[r2SCAN meta-GGA] CaTiVIr2 [I-4m2, No. 119]: shear modulus = 47.1 GPa, Young's modulus = 128 GPa, Poisson ratio = 0.36, density = 9.30 g/cm³, hydrostatic bulk modulus = 149 GPa, universal anisotropy index = 0.31
[r2SCAN+U shifted to the HSE06 gap] RaNiF4 [Cmc21, No. 36]: refractive index at long wavelengths = 1.58, electronic permittivity = 2.51, refractive index at 589 nm = 1.59, birefringence at long wavelengths = 0.016, birefringence at 589 nm = 0.018, Abbe number = 77
[GW (G0W0@r2SCAN)] half-Heusler HfIrSb [F-43m, No. 216]: calculated least direct gap = 1.51 eV, quasiparticle weight at valence top = 0.79, quasiparticle weight at conduction bottom = 0.81, calculated band gap with spin-orbit coupling = 1.37 eV, calculated least direct gap with spin-orbit coupling = 1.37 eV
[r2SCAN meta-GGA] Ag2Au [I4/mmm]: resistivity times mean free path along worst axis = 10.7 ×10⁻¹⁶ Ω m²
[r2SCAN meta-GGA] Y2Ir4ZnSn3 [P-4m2, No. 115]: unscreened plasma energy of free electrons = 3.82 eV, least unscreened plasma energy over polarisations = 3.06 eV, lowest plasmon = 14.28 eV, sunlight absorbed by an opaque piece = 44 %, daylight through a 10 nm film = 26 %, width of hyperbolic range = 0.00 eV
[r2SCAN meta-GGA] Na3Ag5Cl8 [R-3m, No. 166]: electrons per atom (filled shells, Ag 4d) = 9.9, band centre from the valence band top (filled shells, Ag 4d) = -2.05 eV, electrons per atom (filled shells, Cl 3p) = 5.7, band centre from the valence band top (filled shells, Cl 3p) = -3.12 eV
[r2SCAN meta-GGA] MgNiIn4 [I4/mcm, No. 140]: plasma frequency = 4.97 eV, rms Fermi velocity = 7.37 ×10⁵ m/s, resistivity times mean free path = 15.8 ×10⁻¹⁶ Ω m², lowest plasma frequency = 4.27 eV, highest plasma frequency = 6.14 eV, resistivity times mean free path along best axis = 11.6 ×10⁻¹⁶ Ω m²
[r2SCAN meta-GGA] Ba3PbO4 [C2/m, No. 12]: elastic constant (C44) = 26.6 GPa, elastic constant (C55) = 23.9 GPa, elastic constant (C66) = 28.2 GPa, elastic constant (C15) = 5.3 GPa, elastic constant (C25) = 3.8 GPa, elastic constant (C35) = 2.7 GPa
[r2SCAN+rVV10 shifted to the HSE06 gap] Ag4GeTe3 [Cc, No. 9]: calculated onset above band gap = 0.11 eV, onset of direct absorption at 10 per μm = 0.87 eV, direct absorption at 589 nm = 46 per μm, efficiency of an ideal solar cell 0.5 μm thick by direct absorption = 17.5 %
[r2SCAN meta-GGA] CaHgP2O7 [P-1, No. 2]: mean electron effective mass = 0.65 m_e
[r2SCAN meta-GGA] MgTi2Ir2CuAl2 [P-4m2, No. 115]: states at Fermi level with spin-orbit coupling = 0.53 per eV per atom, cohesive energy with spin-orbit coupling = 5.06 eV/atom
[r2SCAN+rVV10] W3MoTe2Se6 [P-6m2, No. 187]: calculated least direct gap with spin-orbit coupling = 0.88 eV
[r2SCAN+rVV10] C8H16HgMnN12S8 [I-4]: site moments (Mn) = 3.92 μB
[r2SCAN meta-GGA] NiPd4ZnGa2 [P4/mmm, No. 123]: mean Bader basin volume (Ni) = 11.3 Å³, mean Bader basin volume (Pd) = 16.2 Å³, mean Bader basin volume (Zn) = 10.8 Å³, mean Bader basin volume (Ga) = 11.7 Å³
[r2SCAN+rVV10] Y6Sb2As3Te [C2/m, No. 12]: electrons per atom (filled shells, Y 4d) = 2.0, electrons per atom (filled shells, Sb 5s) = 1.5, band centre from the Fermi level (filled shells, Sb 5s) = -9.46 eV, electrons per atom (filled shells, Sb 5p) = 3.9, band centre from the Fermi level (filled shells, Sb 5p) = -2.51 eV, electrons per atom (filled shells, As 4s) = 1.5
[r2SCAN meta-GGA] Ag2PbGaF8 [P2/m, No. 10]: nearest neighbours (Ga–F) = 1.90 Å, nearest neighbours (Ag–F) = 2.24 Å, nearest neighbours (Pb–F) = 2.45 Å
[r2SCAN+rVV10] K2ReBr2Cl4 [C2/m]: mean Bader charge (K) = 0.88 e, mean Bader charge (Re) = 1.71 e, mean Bader charge (Br) = -0.52 e, mean Bader charge (Cl) = -0.60 e
[r2SCAN meta-GGA] Pd3Cu2Au2 [C2/m, No. 12]: permittivity at 633 nm (ε1) = -9.0, permittivity at 633 nm (ε2) = 17
[HSE06 hybrid DFT] Ba2Mn2S5 [C2/m, No. 12]: calculated band gap = 0.82 eV
[r2SCAN meta-GGA] YbRh3B2 [P6/mmm, No. 191]: colour CIELAB (L*) = 76, colour CIELAB (a*) = 0.00, colour CIELAB (b*) = 7, colour CIELAB (C*) = 7
[r2SCAN shifted to the HSE06 gap] Ag3PtF7 [Cm]: refractive index at long wavelengths = 1.87, electronic permittivity = 3.48, refractive index at 589 nm = 1.94, birefringence at long wavelengths = 0.051, birefringence at 589 nm = 0.076, Abbe number = 13
[r2SCAN meta-GGA] ScAuGa2 [Cmcm]: mean interband ε2 from 800 to 2500 nm = 27
[r2SCAN+rVV10] TaNb5Te12 [C2/m, No. 12]: states at the Fermi level per eV per atom of its element (Ta 5d) = 0.99, states at the Fermi level per eV per atom of its element (Nb 4d) = 1.20, states at the Fermi level per eV per atom of its element (Te 5s) = 0.009, states at the Fermi level per eV per atom of its element (Te 5p) = 0.24
[r2SCAN meta-GGA] LaSc2MgCu4 [R-3m, No. 166]: states at the Fermi level per eV per atom of its element (La 5d) = 1.09, states at the Fermi level per eV per atom of its element (La 4f) = 0.11, states at the Fermi level per eV per atom of its element (Sc 3d) = 1.12, states at the Fermi level per eV per atom of its element (Cu 3d) = 0.083
[r2SCAN meta-GGA] La5Mg24 [I-43m]: calculated band gap = 0.00 eV
[HSE06 hybrid DFT] SrNiGe2Si [I4mm, No. 107]: calculated band gap = 0.00 eV
[r2SCAN meta-GGA] TiNi2Zn [Fm-3m, No. 225] (remark: metallic, and in good metals electrons carry most of the heat): bulk over shear modulus = 2.91, longitudinal sound speed = 5.78 km/s, transverse sound speed = 2.81 km/s, mean sound speed = 3.15 km/s, Debye temperature = 407 K, minimum lattice thermal conductivity = 1.2 W/(m K)
[HSE06 hybrid DFT] Cs2Zr7CCl18 [R-3]: calculated least direct gap = 0.73 eV
[r2SCAN+U] Ba3ScU2O9 [Cm]: nearest neighbours (Sc–O) = 2.05 Å, nearest neighbours (U–O) = 2.14 Å, nearest neighbours (Ba–O) = 2.84 Å
[r2SCAN meta-GGA] Zr2Ni2Cu [P4/mbm, No. 127]: volume = 15.7 Å³/atom
[r2SCAN+rVV10 shifted to the HSE06 gap] TlOBr [Pmmn, No. 59]: calculated onset above band gap = 0.31 eV, onset of direct absorption at 10 per μm = 2.70 eV, direct absorption at 589 nm = 2.1 per μm, efficiency of an ideal solar cell 0.5 μm thick by direct absorption = 20.0 %
[r2SCAN+U] CaLa7Mn8O24 [Pm]: electrons per atom (filled shells, La 5d) = 1.1, band centre from the Fermi level (filled shells, La 5d) = -4.49 eV, electrons per atom (filled shells, La 4f) = 0.2, band centre from the Fermi level (filled shells, La 4f) = -3.55 eV, electrons per atom (filled shells, Mn 3d) = 4.9, band centre from the Fermi level (filled shells, Mn 3d) = -4.51 eV